Simulation summary

| formula | case | theory | remark | result |
|---|---|---|---|---|
| ZnO in the P63mc structure containing 5.9×10²⁰ antimony impurities per cubic centimeter on 1.39% of the zinc lattice positions | non-SOC calculation, ordered array of charge-neutral dopants, undoped r2SCAN cell parameters, dopant point group 3m | TASK on r2SCAN geometries | not checked against measurements; another form is close in energy, and other methods may prefer it | band velocity relative to the undoped band's (corrected for the array's band folding, at the Fermi surface) 0.92; spectral weight kept by the unfolded band (at the Fermi surface) 87 %; share of the band on Sb (at the Fermi surface) 3.0 %; share of the band on the replaced atom before doping (at the Fermi surface) 0.7 % |
| F-43m InAs containing 6.6×10²⁰ cm⁻³ of S_As defects (3.7% of As sites) | ordered doping with neutral centers, lattice parameters constrained to undoped r2SCAN+rVV10 values, excluding spin-orbit coupling | DFT (r2SCAN) | not checked against measurements | band velocity relative to the undoped band's (corrected for the array's band folding, at the Fermi surface) 0.97; spectral weight kept by the unfolded band (at the Fermi surface) 89 %; share of the band on S (at the Fermi surface) 2.5 %; share of the band on the replaced atom before doping (at the Fermi surface) 1.4 % |
| hexagonal SiC (4H, P6₃mc) with 3.0×10²¹ B atoms/cm³ occupying 6.25% of the Si positions | neutral impurity under periodic boundary conditions, hexagonal-layer site surrounded by 4 C, site-symmetry group 3m, cell held at the undoped r2SCAN lattice, without spin-orbit coupling | HSE06 on r2SCAN geometries | not checked against measurements; another form is close in energy, and other methods may prefer it | band velocity relative to the undoped band's (corrected for the array's band folding, at the Fermi surface) 1.05; spectral weight kept by the unfolded band (at the Fermi surface) 81 %; share of the band on B (at the Fermi surface) 4.3 %; share of the band on the replaced atom before doping (at the Fermi surface) 1.8 % |
| 3C-SiC (F-43m) at a substitutional Sb doping level of 4.5×10²⁰/cm³ (0.926% of C sites) | periodic dopants in charge state q = 0, undoped lattice parameters from r2SCAN, w/o SOC | LAK on r2SCAN geometries | not checked against measurements | band velocity relative to the undoped band's (corrected for the array's band folding, at the Fermi surface) 1; spectral weight kept by the unfolded band (at the Fermi surface) 73 %; share of the band on Sb (at the Fermi surface) 3.1 %; share of the band on the replaced atom before doping (at the Fermi surface) 0.2 % |
| F-43m InAs containing 6.6×10²⁰ cm⁻³ of Mg_In defects (3.7% of In sites) | ordered doping with neutral centers, lattice parameters constrained to undoped r2SCAN+rVV10 values, excluding spin-orbit coupling | LAK on r2SCAN geometries | not checked against measurements | band velocity relative to the undoped band's (corrected for the array's band folding, at the Fermi surface) 0.96; spectral weight kept by the unfolded band (at the Fermi surface) 99 %; share of the band on Mg (at the Fermi surface) 0.4 %; share of the band on the replaced atom before doping (at the Fermi surface) 1.0 % |
| F-43m GaAs containing 3.4×10²⁰ cm⁻³ of S_As defects (1.56% of As sites) | periodic dopants in charge state q = 0, undoped lattice parameters from r2SCAN, w/o SOC | LAK on r2SCAN geometries | not checked against measurements | band velocity relative to the undoped band's (corrected for the array's band folding, at the Fermi surface) 0.99; spectral weight kept by the unfolded band (at the Fermi surface) 98 %; share of the band on S (at the Fermi surface) 4.2 %; share of the band on the replaced atom before doping (at the Fermi surface) 0.6 % |
| ZnO in the P63mc structure containing 8.8×10²⁰ hafnium impurities per cubic centimeter on 2.08% of the zinc lattice positions | periodic dopants in charge state q = 0, undoped lattice parameters from r2SCAN, w/o SOC | LAK on r2SCAN geometries | not checked against measurements | band velocity relative to the undoped band's (corrected for the array's band folding, at the Fermi surface) 0.99; spectral weight kept by the unfolded band (at the Fermi surface) 98 %; share of the band on Hf (at the Fermi surface) 1.0 %; share of the band on the replaced atom before doping (at the Fermi surface) 0.9 % |
| GaN in the P63mc structure containing 9.2×10²⁰ tin impurities per cubic centimeter on 2.08% of the gallium lattice positions | periodic dopants in charge state q = 0, undoped lattice parameters from r2SCAN, w/o SOC | LAK on r2SCAN geometries | not checked against measurements | band velocity relative to the undoped band's (corrected for the array's band folding, at the Fermi surface) 0.95; spectral weight kept by the unfolded band (at the Fermi surface) 81 %; share of the band on Sn (at the Fermi surface) 7.5 %; share of the band on the replaced atom before doping (at the Fermi surface) 0.8 % |
| P-doped Si3Ge (P-4m2, 2.08% of Si sites substituted, 7.5×10²⁰ cm⁻³) | ordered alloy, periodic array of neutral dopants, site beside 4 Si, at the undoped r2SCAN lattice, site symmetry -42m, no spin-orbit coupling | TASK on r2SCAN geometries | not checked against measurements; another form is close in energy, and other methods may prefer it | band velocity relative to the undoped band's (corrected for the array's band folding, at the Fermi surface) 0.98; spectral weight kept by the unfolded band (at the Fermi surface) 96 %; share of the band on P (at the Fermi surface) 4.9 %; share of the band on the replaced atom before doping (at the Fermi surface) 1.6 % |
| Ge (Fd-3m) with As on 3.12% of the Ge sites (1.4×10²¹ cm⁻³) | periodic array of neutral dopants, at the undoped r2SCAN lattice, no spin-orbit coupling, conduction band edge taken at L | DFT (r2SCAN) | not checked against measurements | band velocity relative to the undoped band's (corrected for the array's band folding, at the Fermi surface) 0.99; spectral weight kept by the unfolded band (at the Fermi surface) 86 %; share of the band on As (at the Fermi surface) 7.4 %; share of the band on the replaced atom before doping (at the Fermi surface) 3.1 % |
| 4H-SiC (P63mc) doped with 3.8×10²⁰ cm⁻³ Sn (0.781% of the Si sublattice) | neutral impurity under periodic boundary conditions, hexagonal-layer site surrounded by 4 C, site-symmetry group 3m, cell held at the undoped r2SCAN lattice, without spin-orbit coupling | LAK on r2SCAN geometries | not checked against measurements; another form is close in energy, and other methods may prefer it | band velocity relative to the undoped band's (corrected for the array's band folding, conduction band, at the level that one electron per dopant would reach) 0.99; spectral weight kept by the unfolded band (conduction band, at the level that one electron per dopant would reach) 99 %; share of the band on Sn (conduction band, at the level that one electron per dopant would reach) 0.6 %; share of the band on the replaced atom before doping (conduction band, at the level that one electron per dopant would reach) 0.6 % |
| GaAs (F-43m) with Si on 1.56% of the Ga sites (3.4×10²⁰ cm⁻³) | periodic array of neutral dopants, at the undoped r2SCAN lattice, no spin-orbit coupling | TASK on r2SCAN geometries | not checked against measurements | band velocity relative to the undoped band's (corrected for the array's band folding, at the Fermi surface) 0.99; spectral weight kept by the unfolded band (at the Fermi surface) 96 %; share of the band on Si (at the Fermi surface) 5.0 %; share of the band on the replaced atom before doping (at the Fermi surface) 1.0 % |
| 3C-SiC (F-43m) with As on 3.7% of the C sites (1.8×10²¹ cm⁻³) | periodic array of neutral dopants, at the undoped r2SCAN lattice, no spin-orbit coupling | HSE06 on r2SCAN geometries | not checked against measurements | band velocity relative to the undoped band's (corrected for the array's band folding, at the Fermi surface) 1.02; spectral weight kept by the unfolded band (at the Fermi surface) 91 %; share of the band on As (at the Fermi surface) 3.2 %; share of the band on the replaced atom before doping (at the Fermi surface) 1.2 % |
| rhombohedral InGaZnO4 (R3m) with W substituting for 25% of the Ga (3.1×10²¹ dopants per cm³) | non-SOC calculation, crystal with distinct Ga and Zn layers, ordered array of charge-neutral dopants, local symmetry Cs, undoped lattice constants from r2SCAN | TASK on r2SCAN geometries | not checked against measurements; another form is close in energy, and other methods may prefer it; dopant states pin the Fermi level, so the carrier count is an estimate | band velocity relative to the undoped band's (corrected for the array's band folding, conduction band, at the level that one electron per dopant would reach) 0.97; spectral weight kept by the unfolded band (conduction band, at the level that one electron per dopant would reach) 86 %; share of the band on W (conduction band, at the level that one electron per dopant would reach) 6.2 %; share of the band on the replaced atom before doping (conduction band, at the level that one electron per dopant would reach) 4.8 % |
| β-Ga2O3 (C2/m) with Ta on 8.33% of the Ga sites (3.2×10²¹ cm⁻³) | periodic array of neutral dopants, site beside 6 O, at the undoped r2SCAN lattice, no spin-orbit coupling | HSE06 on r2SCAN geometries | not checked against measurements; dopant states pin the Fermi level, so the carrier count is an estimate | band velocity relative to the undoped band's (corrected for the array's band folding, conduction band, at the level that 0.5 electrons per dopant would reach) 0.99; spectral weight kept by the unfolded band (conduction band, at the level that 0.5 electrons per dopant would reach) 90 %; share of the band on Ta (conduction band, at the level that 0.5 electrons per dopant would reach) 4.9 %; share of the band on the replaced atom before doping (conduction band, at the level that 0.5 electrons per dopant would reach) 4.2 % |
| F-43m SiGe containing 2.2×10²⁰ cm⁻³ of B_Ge defects (0.926% of Ge sites) | ordered alloy, periodically repeated neutral dopants, lattice constants fixed at the undoped r2SCAN values, no SOC | TASK on r2SCAN geometries | not checked against measurements | band velocity relative to the undoped band's (corrected for the array's band folding, at the Fermi surface) 0.99; spectral weight kept by the unfolded band (at the Fermi surface) 99 %; share of the band on B (at the Fermi surface) 0.6 %; share of the band on the replaced atom before doping (at the Fermi surface) 0.6 % |